DFT results

rev-vdW-DF2 run on 1T-TiSe2 finished: magnetic moment = 0.0 μB per atom